DFT results

Calculations on C(110) [Fd-3m] with a BiInO3(010) [Pna21] overlayer with r²SCAN+rVV10 with HSE06 band edges yield a band offset VBM(film) − VBM(substrate) of -0.428 eV and a band offset CBM(film) − CBM(substrate) of -1.89 eV.
Calculations on LaAlO3(110) [Pm-3m] with an InTaO4(110) [P2/c] overlayer with r²SCAN+rVV10 with HSE06 band edges yield a band offset VBM(film) − VBM(substrate) of -0.743 eV and a band offset CBM(film) − CBM(substrate) of -0.253 eV.
With r²SCAN+rVV10 with HSE06 band edges, we obtain for ScAlN2(010) [Pmc21] [wurtzite (10-10)] with a Nb2O5(001) [C2/c] overlayer a band offset VBM(film) − VBM(substrate) of -1.20 eV and a band offset CBM(film) − CBM(substrate) of -1.30 eV.
With r²SCAN+rVV10 with HSE06 band edges, we obtain for CdTe(110) [F-43m] with a GaP(110) [F-43m] overlayer a band offset VBM(film) − VBM(substrate) of 0.375 eV and a band offset CBM(film) − CBM(substrate) of 1.30 eV.
Calculations on SrTiO3(110) [Pm-3m] with a CaTiO3(100) [Pnma] overlayer, fit 3 with r²SCAN+rVV10 with HSE06 band edges yield a band offset VBM(film) − VBM(substrate) of -0.525 eV and a band offset CBM(film) − CBM(substrate) of 0.0661 eV.
Calculations on MgAl2C2(10-11) [P-3m1] with a BeO(11-20) [P63mc] overlayer with r²SCAN+rVV10 with HSE06 band edges yield a band offset VBM(film) − VBM(substrate) of -4.32 eV and a band offset CBM(film) − CBM(substrate) of 2.75 eV.
Calculations on CaGeN2(001) [I-42d] with a NaCl(100) [Fm-3m] overlayer with r²SCAN+rVV10 with HSE06 band edges yield a band offset VBM(film) − VBM(substrate) of -2.75 eV and a band offset CBM(film) − CBM(substrate) of -0.0731 eV.
With r²SCAN+rVV10 with HSE06 band edges, we obtain for SrIn2P2(0001) [P63/mmc] with a MgI2(0001) [P-3m1] overlayer, fit 2 a band offset VBM(film) − VBM(substrate) of -2.56 eV and a band offset CBM(film) − CBM(substrate) of 0.573 eV.
Calculations on GdTaO4(001) [P2/c] with a ZnO(11-20) [P63mc] overlayer with r²SCAN+rVV10 with HSE06 band edges (remark: 4f levels left out) yield a band offset VBM(film) − VBM(substrate) of 0.404 eV and a band offset CBM(film) − CBM(substrate) of -2.68 eV.
With r²SCAN+rVV10 with HSE06 band edges, we obtain for Si(100) [Fd-3m] with a LiF(100) [Fm-3m] overlayer a band offset VBM(film) − VBM(substrate) of -4.70 eV and a band offset CBM(film) − CBM(substrate) of 6.03 eV.
Calculations on TiO2(101) [P42/mnm] with a LaAlO3(0001) [R-3c] overlayer with r²SCAN+rVV10 with HSE06 band edges yield a band offset VBM(film) − VBM(substrate) of -0.629 eV and a band offset CBM(film) − CBM(substrate) of 1.24 eV.
With r²SCAN+rVV10 with HSE06 band edges, we obtain for MgCl2(0001) [P-3m1] with a ZnCl2(100) [Pna21] overlayer a band offset VBM(film) − VBM(substrate) of 0.789 eV and a band offset CBM(film) − CBM(substrate) of -0.645 eV.
With r²SCAN+rVV10 with HSE06 band edges, we obtain for BaMgF4(010) [Cmc21] with a BaO(100) [Fm-3m] overlayer a band offset VBM(film) − VBM(substrate) of 5.17 eV and a band offset CBM(film) − CBM(substrate) of -1.06 eV.
Calculations on SiS2(010) [Ibam] with a BeTe(100) [F-43m] overlayer with r²SCAN+rVV10 with HSE06 band edges yield a band offset VBM(film) − VBM(substrate) of 3.32 eV and a band offset CBM(film) − CBM(substrate) of 1.83 eV.
Calculations on SrMg2N2(10-11) [P-3m1] with a RbErO2(10-14) [R-3m] overlayer with r²SCAN+rVV10 with HSE06 band edges (remark: 4f levels left out) yield a band offset VBM(film) − VBM(substrate) of -2.18 eV and a band offset CBM(film) − CBM(substrate) of -0.0382 eV.
Calculations on BAs(110) [F-43m] with a CdTe(110) [F-43m] overlayer with r²SCAN+rVV10 with HSE06 band edges yield a band offset VBM(film) − VBM(substrate) of -0.778 eV and a band offset CBM(film) − CBM(substrate) of -1.24 eV.
With r²SCAN+rVV10 with HSE06 band edges, we obtain for C2/c Ta2O5(110) on Cmce P(010) a band offset VBM(film) − VBM(substrate) of -2.20 eV and a band offset CBM(film) − CBM(substrate) of 2.10 eV.
Calculations on ZrCoBi(100) [F-43m] with a LiBr(100) [Fm-3m] overlayer with r²SCAN+rVV10 with HSE06 band edges yield a band offset VBM(film) − VBM(substrate) of -3.44 eV and a band offset CBM(film) − CBM(substrate) of 1.39 eV.
Calculations on Ba2CaWO6(112) [I4/m] with an InSb(110) [F-43m] overlayer with r²SCAN+rVV10 with HSE06 band edges yield a band offset VBM(film) − VBM(substrate) of 3.08 eV and a band offset CBM(film) − CBM(substrate) of -1.07 eV.
With r²SCAN+rVV10 with HSE06 band edges, we obtain for I-42d CuInSe2(110) on F-43m LiZnP(110) a band offset VBM(film) − VBM(substrate) of -0.300 eV and a band offset CBM(film) − CBM(substrate) of -1.41 eV.
With r²SCAN+rVV10 with HSE06 band edges, we obtain for Bi2O2Se(101) [I4/mmm] with a LiBr(100) [Fm-3m] overlayer a band offset VBM(film) − VBM(substrate) of -1.62 eV and a band offset CBM(film) − CBM(substrate) of 3.56 eV.
With r²SCAN+rVV10 with HSE06 band edges, we obtain for F-43m BeTe(110) on Cc Ga2Se3(010), fit 2 a band offset VBM(film) − VBM(substrate) of 0.581 eV and a band offset CBM(film) − CBM(substrate) of 0.909 eV.
Calculations on CdS(100) [F-43m] with a LiF(100) [Fm-3m] overlayer, fit 2 with r²SCAN+rVV10 with HSE06 band edges yield a band offset VBM(film) − VBM(substrate) of -3.96 eV and a band offset CBM(film) − CBM(substrate) of 5.78 eV.
With r²SCAN+rVV10 with HSE06 band edges, we obtain for Ga2AsP(100) [P-4m2] [zincblende (110)] with a ZnSiAs2(110) [I-42d] overlayer a band offset VBM(film) − VBM(substrate) of 0.0441 eV and a band offset CBM(film) − CBM(substrate) of -0.0218 eV.